Simulation summary

According to r²SCAN+D3(BJ)-ATM, intermetallic CaScCu2Ga2 (P-3m1) has a volume of 18.2 Å³ per atom.
At the PET-OMAD-S (machine-learned potential) level, Ir2Bi2TeS (P21) shows a volume of 21.4 Å³ per atom.